At the r²SCAN+rVV10 with HSE06 band edges level, Pmc21 AlGaN2(010) [wurtzite (10-10)] on P2/c NiWO4(010) shows a hole barrier from AlGaN2 into NiWO4 of 1.29 eV and an electron barrier from NiWO4 into AlGaN2 of 1.79 eV.
According to r²SCAN+rVV10, P-3m1 MgI2(0001) on Fm-3m Rb2SnCl6(111) has an interfacial work of separation of 0.189 J/m², a d_min (film–substrate) of 3.67 Å and a dipole potential step across the interface of 0.163 eV.
According to r²SCAN+rVV10, I41/amd Sn(101) on C2/m Ni3Sn4(20-1), fit 2 has an interfacial work of separation of 1.82 J/m², a d_min (film–substrate) of 2.51 Å and a Φ(Sn) − Φ(Ni3Sn4) of -0.334 eV.
At the r²SCAN+rVV10 level, Y2O3(110) [Ia-3] with a ZrSi2(001) [Cmcm] overlayer (remark: this method failed a lab check: work of separation) shows an interfacial work of separation of 1.47 J/m².
At the r²SCAN+rVV10 level, TiN(100) [Fm-3m] with a Ba3SnO(110) [Pm-3m] overlayer shows an interfacial work of separation of 0.580 J/m², a d_min (film–substrate) of 2.82 Å and a Φ(Ba3SnO) − Φ(TiN) of -0.981 eV.
At the r²SCAN+rVV10 level, Cu(111) [Fm-3m] with a LaZn5(11-21) [P6/mmm] overlayer, lattice match 2 shows an interfacial work of separation of 2.63 J/m², a d_min (film–substrate) of 2.31 Å and a Φ(LaZn5) − Φ(Cu) of -1.03 eV.
At the r²SCAN+rVV10 level, Ca3GeO(110) [Imma] with a ZrSiO4(100) [I41/amd] overlayer shows an interfacial work of separation of 1.63 J/m², a d_min (film–substrate) of 2.00 Å and a dipole potential step across the interface of 0.702 eV.
At the r²SCAN+rVV10 level, Li3P(0001) [P63/mmc] with a GeTe(100) [Fm-3m] overlayer, lattice match 4 shows an interfacial work of separation of 0.541 J/m², a d_min (film–substrate) of 2.38 Å and a dipole potential step across the interface of 1.26 eV.